First-principles data

formula & symmetry & case & functional & remark & result \\
\hline
ZrNbSi2 & P21/c & spin-unpolarized & r2SCAN meta-GGA & - & E_f -0.60 eV/atom \\
CoPtGa2Te6 & R3 & - & r2SCAN+rVV10 & the magnetic order is undecided & largest local moment 0.05 μB; magnetization 0.01 T; Fermi-level spin polarization magnitude 0.00 %; magnetic energy difference ΔE = E_other − EFM (lowest-energy other order) -1 meV per magnetic atom \\
CoScO3 & Pnma & - & HSE06 hybrid DFT & - & calculated band gap 3.37 eV \\
V3Ni2N & P4132 & - & r2SCAN meta-GGA & the magnetic order is undecided & largest local moment 0.19 μB; magnetization 0.00 T; Fermi-level spin polarization magnitude 0.00 %; magnetic energy difference ΔE = E_other − EFM (lowest-energy other order) 0.0 meV per magnetic atom \\